With HSEsol, we obtain for a (101)-oriented slab of Co2GdB2 (approximately 10 Å thick, with Ir on the outermost Co sites) a WF of 5.27 eV.
Calculations on the (110) tetragonal CuGeP2 surface [I-42d, tetragonal] (5.6 Å slab) with PBEsol yield a WF of 5.21 eV.